Computed values

Calculations on BaCaPtAl (R3m) with DFT (PBEsol) yield a formation energy from the elements of -0.60 eV/atom.